{"compound": "reaction of H3PO4 with Si(OH)3–OSi(OH)3 (model compound for SiO2) that cleaves the Si–O linkage in aqueous solution", "system": "2 additional explicit waters, etchant concentration 1 mol/L, associative mechanism, alternative to the lowest-energy path located", "method": "LC-ωPBE-D3(BJ)/SMD//B3LYP-D4", "remark": "this method missed its lab check", "Gibbs energy of activation at 25 °C taken as the largest increase from the reactants or any preceding minimum [kJ mol⁻¹]": 66.0}